| crystal | case | theory | remark | lg of the substrate-to-substrate uptake rate ratio, W(110) divided by Si$_3$N$_4$, T = 150 °C | lg of the substrate-to-substrate uptake rate ratio, W(110) divided by Si$_3$N$_4$, T = 250 °C | lg of the substrate-to-substrate uptake rate ratio, W(110) divided by Si$_3$N$_4$, T = 350 °C |
|---|---|---|---|---|---|---|
| bare W(110) versus amorphous Si3N4 with 4.3 NH2 and 4.3 NH per nm² | initial uptake of bis(tert-butylimido)bis(dimethylamido)molybdenum after the inhibitor bis(dimethylamino)dimethylsilane (100 Pa; a full layer wherever it stays), precursor at 10 Pa | transition-state theory on optB88-vdW//r²SCAN+rVV10 (no better than guessing on published processes) | r2SCAN+rVV10 missed its lab check on sticking probabilities; first steps on ideal surfaces, not a film's selectivity; one patch of a glass that a learned potential made; the slab has a lower form; this approach missed its lab check on selectivity; uptake on W(110) is rough | -37.4 | -30.6 | -25.9 |